MgAu3 intermetallic [Pm-3m] by r2SCAN meta-GGA -> total magnetic moment per atom 0.0 μ_B/atom